PBEsol predicts that In substituting for Sn (site 1 of 2) in Pd12AgSn3 (space group P4/mmm) (1 in 6) has an electronic DOS in a window of about ±0.4 eV centered on the Fermi energy of 0.735 states/eV per atom.
HSE06 predicts that InN7Sc6SiY (space group P-1) (middle dopant pair) has a calculated energy of the lowest unoccupied state relative to the highest occupied state of 0.000 eV.
MACE-MPA-0 (machine-learned potential) predicts that a neutral Ag vacancy (site 3 of 3) in Mg6Ag5Sn (space group C2/m) (24-atom cell, from the pure elements) has a formation enthalpy of 0.64 eV.
PBEsol gives an Y-on-Ti substitution (Y_Ti) in NiAs-type SeTi (1 out of 18) an electronic DOS in a window of about ±0.4 eV centered on the Fermi energy of 0.639 states/eV per atom.
MACE-MPA-0 (machine-learned potential) predicts that Br2Cl2MnNa2 (space group Pmm2) has a bulk modulus B0 of 18 GPa.
MS0 predicts that Cl4Fr5H2Rb (space group Cm) (near pair) has a calculated maximum gap around the Fermi energy of 3.381 eV and a calculated energy of the lowest unoccupied state relative to the highest occupied state of 3.381 eV.
HSE06 gives Al substituting for Sn (site 2 of 4) in Au6CuInSn8 (space group P-3m1) (1 in 24) a substitution energy of -0.16 eV.
r2SCAN predicts that a Si-on-Ge substitution (Si_Ge) in Ge2Rh3 (space group P-3m1) (1 out of 12) has a cell length a of 4.063 Å, a c-axis length of 5.208 Å, an average distance from the impurity site to the 8 nearest atoms of 2.487 Å and a change in average atomic volume of -0.646 %.